First-principles data

Sr$_{3}$SiO$_{5}$(110) covered by ZrMo$_{2}$O$_{8}$(11$\bar{1}$) / r2SCAN+rVV10 with HSE06 band edges / valence-band offset (film minus the substrate): -2.42 eV / conduction-band offset (film minus the substrate): -3.71 eV
Ti$_{5}$Si$_{3}$ contact on InGaAs$_{2}$(110) / r2SCAN with HSE06 band edges (remark: this method failed a lab check: a barrier's change between two contacts on one III–V crystal; this method failed a lab check: a barrier's change between two nitrides or other such compounds on Si or Ge) / Schottky barrier height for electrons: -0.375 eV / Schottky barrier height for holes: 0.894 eV
P4/mbm Mo3B2(201) on F-43m BeS(110) / r2SCAN+rVV10 (remark: this method failed a lab check: work of separation) / work of separation: 1.50 J/m2
Al(111) on top of MgSiN$_{2}$(100) / r2SCAN+rVV10 (remark: this method failed a lab check: work of separation) / work of separation: 1.81 J/m2